Simulation summary

[HSE12] VAu6Cu [Pmmm, No. 47], Pt replacing Cu, 1/4 substitution: mean density of states in a window of roughly ±0.4 eV centred on EF = 0.294 states/eV per atom, net magnetic moment of the simulation cell (spin only) = 0.000 μ_B, maximum spin magnetic moment on a single atom = 2.643 μ_B
[GGA-PBEsol] Ba11CaSi24 [R-3m, No. 166]: mean density of states in a window of roughly ±0.4 eV centred on EF = 0.534 states/eV per atom
[r2SCAN+rVV10] ZrTi3Mn2 [P4/mmm]: mean density of states in a window of roughly ±0.4 eV centred on EF = 1.048 states/eV per atom
[r²SCAN] Zr2Ir2NiCuAl2 [P-4m2, No. 115], neutral Ni-on-Al antisite, 32-atom simulation cell: mean density of states in a window of roughly ±0.4 eV centred on EF = 0.635 states/eV per atom
[GGA-PBEsol] Y3TaPt12 [P4/mmm, No. 123], neutral Ta-on-Y antisite (site 2 of 2), 32-atom simulation cell: mean density of states in a window of roughly ±0.4 eV centred on EF = 0.338 states/eV per atom
[r2SCAN-L] MoW2VSe5Te3 [Pm]: mean density of states in a window of roughly ±0.4 eV centred on EF = 0.415 states/eV per atom
[HISS] Ti5Al2CN2 [R-3m, No. 166], neutral Ti vacancy (next to 3 C), 40-atom simulation cell: mean density of states in a window of roughly ±0.4 eV centred on EF = 0.425 states/eV per atom
[HSE] Sc5MoN6 [C2/m, No. 12], O replacing N (site 2 of 2), 1/18 substitution (remark: doubtful: the cells may differ in a second way, such as a distortion that only some of them made, so their differences needn't come from the stated change): mean density of states in a window of roughly ±0.4 eV centred on EF = 0.192 states/eV per atom
[GGA-PBEsol] Sr2Pt4Ga3Bi [C222, No. 21], neutral Ga vacancy (4-fold site), 30-atom simulation cell: mean density of states in a window of roughly ±0.4 eV centred on EF = 0.487 states/eV per atom
[r²SCAN] Y3Sc3RhPb2 [P-62m, No. 189] (remark: doubtful: the average over energy may be far from the value at the Fermi level itself, and can even change the other way): mean density of states in a window of roughly ±0.4 eV centred on EF = 1.012 states/eV per atom
[rev-vdW-DF2] W2TiMoSe8 [Pmm2], Bi substituting for Se (next to 1 Mo and 2 W), 1 in 16: mean density of states in a window of roughly ±0.4 eV centred on EF = 0.481 states/eV per atom
[HLE17] Y4Ru3Rh [P4/mmm, No. 123]: mean density of states in a window of roughly ±0.4 eV centred on EF = 0.579 states/eV per atom
[r²SCAN] Ba3Ir4Ge16 [Fmmm, No. 69]: mean density of states in a window of roughly ±0.4 eV centred on EF = 0.427 states/eV per atom
[HSE] CrFe2AlB4 [Pmmm, No. 47], Ga replacing Al, 1/4 substitution: mean density of states in a window of roughly ±0.4 eV centred on EF = 0.198 states/eV per atom, near-EF spin polarization = -14.04 %, net magnetic moment of the simulation cell (spin only) = 19.96 μ_B, maximum spin magnetic moment on a single atom = 2.002 μ_B
[BEEF-vdW] Nb2WMo4 [R3m, No. 160], Mn replacing Mo (next to 4 Mo and 4 Nb), 1/16 substitution: mean density of states in a window of roughly ±0.4 eV centred on EF = 0.557 states/eV per atom
[GGA-PBEsol] PtPd5Ag4 [P4/mmm, No. 123], neutral O interstitial, 40-atom simulation cell: mean density of states in a window of roughly ±0.4 eV centred on EF = 0.847 states/eV per atom